First-principles data

When a Ga dopant on a Si site in TiSi₂ (Fddd) (a < b < c) is calculated with r2SCAN (remark: not checked against measurements), the ΔEf relative to the most stable Ga site (Ti-rich limit set by E_f = 0 for a native defect) is 0.00 eV, the ΔEf relative to the most stable Ga site (Si-rich limit set by E_f = 0 for a native defect) is 1.15 eV and the formation energy relative to the most stable Ga site, at the midpoint of the chemical potential range is 0.00 eV.
When a Ga dopant on a Co site in CoSi (P2₁3) is calculated with r2SCAN (remark: not checked against measurements; may not be converged with the cell's size), the ΔEf relative to the most stable Ga site (Co-rich limit set by E_f = 0 for a native defect) is 3.87 eV, the ΔEf relative to the most stable Ga site (Si-rich limit set by E_f = 0 for a native defect) is 0.51 eV and the formation energy relative to the most stable Ga site, at the midpoint of the chemical potential range is 2.19 eV.
We ran PBEsol on Ga on Al's site in Al3Sc (Pm-3m) (remark: not checked against measurements) and found that its ΔEf relative to the most stable Ga site (Al-rich limit set by E_f = 0 for a native defect) is 0.00 eV, its ΔEf relative to the most stable Ga site (Sc-rich limit set by E_f = 0 for a native defect) is 0.00 eV and its formation energy relative to the most stable Ga site, at the midpoint of the chemical potential range is 0.00 eV.
When a Ga dopant on a Si site in NiSi (Pnma) is calculated with r2SCAN (remark: not checked against measurements), the ΔEf relative to the most stable Ga site (Ni-rich limit set by E_f = 0 for a native defect) is 0.00 eV, the ΔEf relative to the most stable Ga site (Si-rich limit set by E_f = 0 for a native defect) is 0.32 eV and the formation energy relative to the most stable Ga site, at the midpoint of the chemical potential range is 0.00 eV.
We ran r2SCAN on a Ga dopant on a Co site in CoSi₂ (Fm3̄m) (remark: not checked against measurements) and found that its ΔEf relative to the most stable Ga site (Co-rich limit set by E_f = 0 for a native defect) is 1.03 eV, its ΔEf relative to the most stable Ga site (Si-rich limit set by E_f = 0 for a native defect) is 0.00 eV and its formation energy relative to the most stable Ga site, at the midpoint of the chemical potential range is 0.33 eV.